| Crystal | Symmetry | Case | Functional | Result | observed |
|---|---|---|---|---|---|
| AlSi3N5 | P63 | - | r²SCAN | mass density 3.20 g/cm3; E$_{hull}$ (compound itself excluded from the hull) 146 meV/atom; cohesive energy of the solid 5.83 eV/atom | - |
| VSCl | I4$_{1}$md | - | r2SCAN+rVV10 | mass density 3.15 g/cm3; E$_{hull}$ (compound itself excluded from the hull) 176 meV/atom; cohesive energy of the solid 4.38 eV/atom | - |
| La$_{2}$Mg$_{3}$Ge$_{3}$ | R$\bar{3}$m | - | r²SCAN | mass density 4.87 g/cm3; E$_{hull}$ (compound itself excluded from the hull) 89 meV/atom; cohesive energy of the solid 3.69 eV/atom; electronic DOS g(E$_{F}$) 0.23 per eV per atom | - |
| Sc4Mg3Ag3 | P4/mmm | - | r²SCAN | mass density 4.51 g/cm3; E$_{hull}$ (compound itself excluded from the hull) 12 meV/atom; cohesive energy of the solid 3.15 eV/atom; electronic DOS g(E$_{F}$) 0.59 per eV per atom | - |
| Li2Ti2VN5 | P21/c | - | r²SCAN | mass density 3.54 g/cm3; E$_{hull}$ (compound itself excluded from the hull) 15 meV/atom; cohesive energy of the solid 5.48 eV/atom | - |
| Mn$_{2}$Zn$_{3}$Sb$_{4}$ | P2$_{1}$ | - | r2SCAN+rVV10 | mass density 6.67 g/cm3; E$_{hull}$ (compound itself excluded from the hull) 77 meV/atom; cohesive energy of the solid 2.63 eV/atom; electronic DOS g(E$_{F}$) 0.24 per eV per atom | - |
| NaV2O4 | Cmcm | - | r²SCAN | mass density 4.51 g/cm3; E$_{hull}$ (compound itself excluded from the hull) 36 meV/atom; cohesive energy of the solid 5.64 eV/atom | - |
| Nb$_{4}$VTe$_{4}$ | Cm | - | r²SCAN | mass density 7.22 g/cm3; E$_{hull}$ (compound itself excluded from the hull) 43 meV/atom; cohesive energy of the solid 4.85 eV/atom | - |
| Mo$_{2}$Ga$_{2}$C | P6$_{3}$/mmc | - | r²SCAN | mass density 7.89 g/cm3; E$_{hull}$ (compound itself excluded from the hull) 22 meV/atom; cohesive energy of the solid 5.06 eV/atom; electronic DOS g(E$_{F}$) 0.35 per eV per atom | - |
| HfZn$_{3}$ | Pm$\bar{3}$m | - | r²SCAN | mass density 9.74 g/cm3; cohesive energy of the solid 2.91 eV/atom; electronic DOS g(E$_{F}$) 0.57 per eV per atom | - |
| orthorhombic lanthanum rhodate | - | - | r2SCAN+rVV10 | mass density 7.75 g/cm3; E$_{hull}$ (compound itself excluded from the hull) -75 meV/atom; cohesive energy of the solid 6.17 eV/atom | density 7.866 g/cm³ (perovskite, from unit-cell volume) |
| AuSnBO4 | P1 | - | r2SCAN+rVV10 | mass density 7.77 g/cm3; E$_{hull}$ (compound itself excluded from the hull) 89 meV/atom; electronic DOS g(E$_{F}$) 0.05 per eV per atom | - |
| Zr4Mn | I4/m | - | r²SCAN | mass density 6.60 g/cm3; E$_{hull}$ (compound itself excluded from the hull) 118 meV/atom; cohesive energy of the solid 5.13 eV/atom; electronic DOS g(E$_{F}$) 1.17 per eV per atom | - |
| Ba3Zn3Bi4 | P63/mmc | no spin | r²SCAN | mass density 6.33 g/cm3; cohesive energy of the solid 2.58 eV/atom | - |
| Sc2Ir2B | P2/m | - | r²SCAN | mass density 11.03 g/cm3; E$_{hull}$ (compound itself excluded from the hull) 95 meV/atom; cohesive energy of the solid 6.63 eV/atom; electronic DOS g(E$_{F}$) 0.37 per eV per atom | - |
| GaAlO$_{3}$ | R3c | - | r²SCAN | mass density 5.32 g/cm3; E$_{hull}$ (compound itself excluded from the hull) 15 meV/atom; cohesive energy of the solid 5.67 eV/atom | - |
| ScSi | Pmma | - | r²SCAN | mass density 3.20 g/cm3; E$_{hull}$ (compound itself excluded from the hull) 130 meV/atom; cohesive energy of the solid 5.08 eV/atom; electronic DOS g(E$_{F}$) 0.55 per eV per atom | ScSi (Cmcm): density 3.363 g/cm³ (X-ray) |
| K4BN2Cl | P21/c | - | r²SCAN | mass density 1.98 g/cm3; E$_{hull}$ (compound itself excluded from the hull) 40 meV/atom; cohesive energy of the solid 3.50 eV/atom | - |
| Na$_{3}$MoO$_{4}$F | Pnma | - | r2SCAN+rVV10 | mass density 3.17 g/cm3; E$_{hull}$ (compound itself excluded from the hull) 25 meV/atom; cohesive energy of the solid 4.80 eV/atom | - |
| V$_{2}$MoSe$_{6}$ | P6$_{3}$/mmc | - | vdW-DF-cx | mass density 6.33 g/cm3; electronic DOS g(E$_{F}$) 0.41 per eV per atom | - |
| BiGaO2 | P21/c | - | r2SCAN+rVV10 | mass density 7.59 g/cm3; E$_{hull}$ (compound itself excluded from the hull) 187 meV/atom; cohesive energy of the solid 4.26 eV/atom | - |
| MnSnS$_{2}$ | C2/c | - | r2SCAN+rVV10 | mass density 4.37 g/cm3; E$_{hull}$ (compound itself excluded from the hull) 69 meV/atom; cohesive energy of the solid 4.01 eV/atom | - |
| Y$_{2}$TiN$_{2}$ | P$\bar{3}$m1 | - | r²SCAN | mass density 5.35 g/cm3; E$_{hull}$ (compound itself excluded from the hull) 226 meV/atom; cohesive energy of the solid 5.89 eV/atom; electronic DOS g(E$_{F}$) 0.27 per eV per atom | - |
| MnCo$_{3}$Ga$_{4}$ | Im$\bar{3}$m | spin-paired calculation | r²SCAN | mass density 9.10 g/cm3; cohesive energy of the solid 3.65 eV/atom; electronic DOS g(E$_{F}$) 0.576 per eV per atom | - |